According to HSE06 hybrid DFT, Hf on La's site next to N on O's site in hexagonal La2O3 (P-3m1) (charge +1, spin 1/2, on the O site with 6 La at a mean 2.73 Å, about C1 symmetry, nucleus: La with 6 O at 2.36 to 2.77 Å and 1 N at 2.65 Å, 2.65 Å from the atom with the most spin) (remark: this charge is never the stable one; the isotropic part lacks core polarization) has an isotropic hyperfine constant a_iso of ¹³⁹La of 142 MHz and an anisotropic ¹³⁹La hyperfine coupling constant b (A∥ = a + 2b) of 40.1 MHz.